First-principles data

Formula & Space group & Method & Remark & Highest optical phonon frequency at Γ [cm^-1] \\
\hline
strontium vanadium oxide (Sr$_4$V$_4$O$_{11}$) & C2 & DFT-r2SCAN & without LO-TO splitting & 814 \\
potassium zirconium fluoride (KZrF$_5$) & P$\bar{1}$ & PBE0 & without LO-TO splitting & 595 \\
CoCrO4 & Cmcm & r²SCAN+U & without LO-TO splitting & 983 \\
Cu$_2$SiTe$_3$ & Cc & r²SCAN+rVV10 & without LO-TO splitting & 359 \\